Compound  Case  Method  Br-Br distance at the transition state (a bond that the reaction breaks) [Å]
H-terminated Si(100)-(2×1) (one H per dimer atom)  etch step Br2(g) → Br (on a further Si) + Br (on a further Si), with the surface's Si-Si parted, and Si-H formed (the first reaction of Br2 near the Si-Si back bond of (*Si)SiBr3; once the site has reacted with 2 HBr), computational cell spanning 1.18 nm² in the surface plane  r²SCAN+rVV10  3.25